compound; symmetry; system; method; result
AlNb4C2As; P-6m2, No. 187; (11-20) facet, 8.0 Å film; DFT-r2SCAN; near-Fermi-level density of states (DOS, window half-width ≈ 0.2 eV) 0.626 states/eV per atom
ditungsten trinitride; P63/mmc, No. 194; nanosheet, 2 layers; rVV10; near-Fermi-level density of states (DOS, window half-width ≈ 0.2 eV) 0.403 states/eV per atom
Mg2Ca6N; Fm-3m, No. 225; (111) facet, 17.7 Å film; WC; near-Fermi-level density of states (DOS, window half-width ≈ 0.2 eV) 0.899 states/eV per atom
AlCuMg2; -; (0001)-oriented film, about 13 Å thick (on the ordered crystal's own axes), with Cd for the outermost Mg; HISS; near-Fermi-level density of states (DOS, window half-width ≈ 0.2 eV) 0.282 states/eV per atom
NiEuGe3; I4mm, No. 107; -; DFT-PBEsol; "near-Fermi-level density of states (DOS, window half-width ≈ 0.2 eV) 0.640 states/eV per atom; spin polarisation in the vicinity of the Fermi level 49.67 %; largest on-site spin moment 6.708 μ_B"
Au2CaSr2; P4/mbm, No. 127; -; BLYP; near-Fermi-level density of states (DOS, window half-width ≈ 0.2 eV) 0.593 states/eV per atom
VCo; Pm-3m, No. 221; (110) facet, 10.1 Å film; DFT-PBEsol; "near-Fermi-level density of states (DOS, window half-width ≈ 0.2 eV) 1.126 states/eV per atom; spin polarisation in the vicinity of the Fermi level 45.94 %; largest on-site spin moment 1.250 μ_B"
AlCu2Co2; R-3m, No. 166; (10-11) facet, 4.4 Å film; DFT-PBEsol; "near-Fermi-level density of states (DOS, window half-width ≈ 0.2 eV) 1.002 states/eV per atom; spin polarisation in the vicinity of the Fermi level -48.77 %; largest on-site spin moment 1.524 μ_B"
Ga4Ir2Sc; R-3m, No. 166; (0001) facet, 20.7 Å film; r²SCAN+D3(BJ)+SOC; near-Fermi-level density of states (DOS, window half-width ≈ 0.2 eV) 0.454 states/eV per atom
AuAgS2; C2/m, No. 12; (010) facet, 5.4 Å film; DFT (LDA); near-Fermi-level density of states (DOS, window half-width ≈ 0.2 eV) 0.800 states/eV per atom
Ta3W2Ru; P4/mmm; (110) surface, 9.0 Å film; DFT-r2SCAN; near-Fermi-level density of states (DOS, window half-width ≈ 0.2 eV) 0.739 states/eV per atom
Zn2AuMg; I-4m2, No. 119; (100) facet, 10.1 Å film; r²SCAN+SOC; near-Fermi-level density of states (DOS, window half-width ≈ 0.2 eV) 0.310 states/eV per atom